| crystal | symmetry | method | remark | result |
|---|---|---|---|---|
| C11H13NO4 | P-1 | HSE06 | - | theoretical E_g (direct) 4.03 eV; theoretical band gap in the presence of spin-orbit coupling 3.89 eV |
| Mg-Ni-Ga compound Mg2NiGa6 | C2/m | r2SCAN | - | density of electronic states at ε_F 0.32 per eV per atom |
| Sr-Ag-Ga compound SrAg2Ga2 | P4/nmm | r2SCAN | - | modulus of rigidity 20.3 GPa; Young's modulus 54.8 GPa; lateral contraction ratio ν 0.35; mass per unit volume 6.73 g/cm³; bulk modulus of elasticity 61.1 GPa; universal anisotropy index A^U 1.0 |
| TbBi2O4Cl | P4/mmm | r2SCAN | 4f levels left out | energy above hull (E_hull) 0.0 meV per atom; mass per unit volume 8.35 g/cm³; heat of formation with spin-orbit effects included -2.150 eV atom⁻¹ |
| BaMg2Pb2 | P4/nmm | r2SCAN | - | optical absorption per unit volume of a small spherical particle in water between 400 and 700 nm 11 μm²/μm³; optical absorption per unit volume of a small spherical particle in water between 700 and 1350 nm 8.1 μm²/μm³ |
| La2In3Sn3 | Pmmm | r2SCAN | - | d_NN(La–Sn) 3.34 Å; d_NN(In–Sn) 3.35 Å; first-neighbor distance r(In–In) 3.36 Å |
| Ir(HF2)F4 | C2/m | HSE06 | - | theoretical bandgap 1.88 eV |
| GeAs2Se4 | R-3m | r2SCAN+rVV10 | - | effective mass of conduction electrons within the a–b plane 0.13 mₑ; effective mass of electrons along the crystallographic c axis 0.66 mₑ |
| Ba-Pd-Pt-Au compound Ba6PdPt2Au | R3 | r2SCAN | - | bulk modulus B_0 25 GPa |
| Ba-Mg-Zn compound Ba5Mg4Zn4 | I4/m | r2SCAN | - | formation energy from the elements -0.13 eV atom⁻¹ |
| V-Fe compound V2Fe5 | I4/mmm | r2SCAN | - | density of electronic states at ε_F 0.59 per eV per atom |
| Na4CuAgP2 (sodium copper silver phosphide) | C2/m | r2SCAN | - | energy above hull (E_hull) 0.0 meV per atom; cohesive energy 2.68 eV atom⁻¹; mass per unit volume 3.31 g/cm³ |